crystal & space group & system & theory & remark & conductance per unit width in the ballistic limit [G₀/nm] & ballistic conductance per unit cross-sectional area [×10¹⁵ S/m²] & (G_bal/A)/(G_bal/A)_bulk & CRTA conductivity divided by the bulk value at identical τ & ballistic conductance ratio G/G_clean (same crystallographic direction) \\
\hline
MoP & P-6m2 & free-standing 1.12 nm thick (10-10) film, 8 atomic layers, unlike faces with the top one P-terminated, with 9.7 Cl atoms/nm² adsorbed in an ordered layer on the top face, 300 K, current along [0001] & PBEsol + non-self-consistent spin-orbit coupling on rescaled r²SCAN geometries & not checked against measurements; the adsorbed atoms are so close that they probably repel and overlap & 7.26 & 0.505 & 0.667 & 0.386 & 0.847 \\